Within DFT (r2SCAN), Al1 As2 Ga1 Se4 Zn4 (P2, #3) is found to have a binding energy of a hydrogen-like donor of 15.9 meV, an orbital radius of a hydrogen-like donor of 42.7 Å and a static permittivity that screens a point charge of 10.6. La3In2Al3O12 (Ia-3d) was studied in DFT (r2SCAN), where its binding energy of a hydrogen-like donor equals 67.67 meV, its orbital radius of a hydrogen-like donor equals 8.4 Å and its static permittivity that screens a point charge equals 12.8. CdTe (P6422) was studied in r²SCAN+rVV10, where its binding energy of a hydrogen-like donor equals 3.2 meV, its orbital radius of a hydrogen-like donor equals 125.4 Å and its static permittivity that screens a point charge equals 17.8. BaCaGeO4 (Pnma) was studied in DFT (r2SCAN), where its binding energy of a hydrogen-like donor equals 37.1 meV, its orbital radius of a hydrogen-like donor equals 12.1 Å and its static permittivity that screens a point charge equals 16.5. Within r²SCAN+rVV10, SnTe (P63mc) is found to have a binding energy of a hydrogen-like donor of 10.3 meV, an orbital radius of a hydrogen-like donor of 16.1 Å and a static permittivity that screens a point charge of 41.6. Zn4Sb5I (I-4) was studied in r²SCAN+rVV10, where its binding energy of a hydrogen-like donor equals 4.3 meV, its orbital radius of a hydrogen-like donor equals 110.2 Å and its static permittivity that screens a point charge equals 15.1. Within r²SCAN+rVV10, Ag2 In2 S3 Se1 (C2, #5) is found to have a binding energy of a hydrogen-like donor of 16.1 meV, an orbital radius of a hydrogen-like donor of 44.5 Å and a static permittivity that screens a point charge of 10.0. Pb2CdS3 (P21/m) was studied in r²SCAN+rVV10, where its binding energy of a hydrogen-like donor equals 1.1 meV, its orbital radius of a hydrogen-like donor equals 85.4 Å and its static permittivity that screens a point charge equals 73.2. O2 Te1 Y2 (P-3m1, #164) was studied in DFT (r2SCAN), where its binding energy of a hydrogen-like donor equals 51.0 meV, its orbital radius of a hydrogen-like donor equals 9.7 Å and its static permittivity that screens a point charge equals 14.5. As6 Hg1 Si3 Zn2 (C2, #5) was studied in DFT (r2SCAN), where its binding energy of a hydrogen-like donor equals 5.0 meV, its orbital radius of a hydrogen-like donor equals 98.1 Å and its static permittivity that screens a point charge equals 14.8. Ga4 S3 Se5 Zn2 (P21, #4) was studied in DFT (r2SCAN), where its binding energy of a hydrogen-like donor equals 29.9 meV, its orbital radius of a hydrogen-like donor equals 25.2 Å and its static permittivity that screens a point charge equals 9.5. AgZn2AlSe4 (I-42m) was studied in DFT (r2SCAN), where its binding energy of a hydrogen-like donor equals 24.5 meV, its orbital radius of a hydrogen-like donor equals 31.9 Å and its static permittivity that screens a point charge equals 9.2. chalcopyrite ZnSiP2 was studied in DFT (r2SCAN), where its binding energy of a hydrogen-like donor equals 45.3 meV, its orbital radius of a hydrogen-like donor equals 13.8 Å and its static permittivity that screens a point charge equals 11.2. Al2 As1 Sb1 Se4 Zn4 (C2, #5) was studied in DFT (r2SCAN), where its binding energy of a hydrogen-like donor equals 18.8 meV, its orbital radius of a hydrogen-like donor equals 36.3 Å and its static permittivity that screens a point charge equals 10.5. Within DFT (r2SCAN), In1 O6 Sc1 Sn1 Zn1 (R3, #146) is found to have a binding energy of a hydrogen-like donor of 24.3 meV, an orbital radius of a hydrogen-like donor of 19.8 Å and a static permittivity that screens a point charge of 14.9. orthorhombic CaZrO3 was studied in DFT (r2SCAN), where its binding energy of a hydrogen-like donor equals 15.85 meV, its orbital radius of a hydrogen-like donor equals 12.3 Å and its static permittivity that screens a point charge equals 36.7. Within r²SCAN+rVV10, In10 Mg1 S6 Se10 (R3m, #160) is found to have a binding energy of a hydrogen-like donor of 7.2 meV, an orbital radius of a hydrogen-like donor of 72.1 Å and a static permittivity that screens a point charge of 13.9. Cd3 Se2 Te1 (Fdd2, #43) was studied in r²SCAN+rVV10, where its binding energy of a hydrogen-like donor equals 12.3 meV, its orbital radius of a hydrogen-like donor equals 57.3 Å and its static permittivity that screens a point charge equals 10.2. Within DFT (r2SCAN), Li1 Mg1 Na1 Sb1 Se4 Tl1 (P63mc, #186) is found to have a binding energy of a hydrogen-like donor of 0.6 meV, an orbital radius of a hydrogen-like donor of 150.7 Å and a static permittivity that screens a point charge of 94.6. Within DFT (r2SCAN), BiAsO4 (I41/a) is found to have a binding energy of a hydrogen-like donor of 11.6 meV, an orbital radius of a hydrogen-like donor of 18.6 Å and a static permittivity that screens a point charge of 32.7. Al1 As1 Ga1 Na1 Te2 (Pmm2, #25) was studied in r²SCAN+rVV10, where its binding energy of a hydrogen-like donor equals 20.4 meV, its orbital radius of a hydrogen-like donor equals 23.7 Å and its static permittivity that screens a point charge equals 14.8. Within DFT (r2SCAN), La3Sc2Ga3O12 (Ia-3d) is found to have a binding energy of a hydrogen-like donor of 40.71 meV, an orbital radius of a hydrogen-like donor of 11.7 Å and a static permittivity that screens a point charge of 15.0. Within r²SCAN+rVV10, Cd1 Hg3 Se8 Zn4 (P-4, #81) is found to have a binding energy of a hydrogen-like donor of 4.6 meV, an orbital radius of a hydrogen-like donor of 112.1 Å and a static permittivity that screens a point charge of 14.0. Within DFT (r2SCAN), SrCa2GeS4 (Cm) is found to have a binding energy of a hydrogen-like donor of 26.4 meV, an orbital radius of a hydrogen-like donor of 21.2 Å and a static permittivity that screens a point charge of 12.7. Within DFT (r2SCAN), TiSn3O8 (Pmm2) is found to have a binding energy of a hydrogen-like donor of 25.8 meV, an orbital radius of a hydrogen-like donor of 16.6 Å and a static permittivity that screens a point charge of 16.6. Within r²SCAN+rVV10, Hg2Zn2Se3S (C2) is found to have a binding energy of a hydrogen-like donor of 3.6 meV, an orbital radius of a hydrogen-like donor of 128.1 Å and a static permittivity that screens a point charge of 15.5. Ca1 Mg4 Se5 (I4/m, #87) was studied in r²SCAN+rVV10, where its binding energy of a hydrogen-like donor equals 20.1 meV, its orbital radius of a hydrogen-like donor equals 20.0 Å and its static permittivity that screens a point charge equals 17.5. Cd3 Cl2 S2 (I213, #199) was studied in DFT (r2SCAN), where its binding energy of a hydrogen-like donor equals 34.1 meV, its orbital radius of a hydrogen-like donor equals 17.8 Å and its static permittivity that screens a point charge equals 12.2. Within DFT (r2SCAN), Ga5 La3 O12 (Ia-3d, #230) is found to have a binding energy of a hydrogen-like donor of 33.7 meV, an orbital radius of a hydrogen-like donor of 15.6 Å and a static permittivity that screens a point charge of 13.5. Within r²SCAN+rVV10, Ca6 Li2 Mg3 S12 Zr1 (C2, #5) is found to have a binding energy of a hydrogen-like donor of 135.3 meV, an orbital radius of a hydrogen-like donor of 4.3 Å and a static permittivity that screens a point charge of 13.1. O3 Ti1 Tl2 (Pnma, #62) was studied in r²SCAN+rVV10, where its binding energy of a hydrogen-like donor equals 38.8 meV, its orbital radius of a hydrogen-like donor equals 13.0 Å and its static permittivity that screens a point charge equals 14.3. Within DFT (r2SCAN), HfGeO4 (I41/a) is found to have a binding energy of a hydrogen-like donor of 78.7 meV, an orbital radius of a hydrogen-like donor of 5.7 Å and a static permittivity that screens a point charge of 16.1.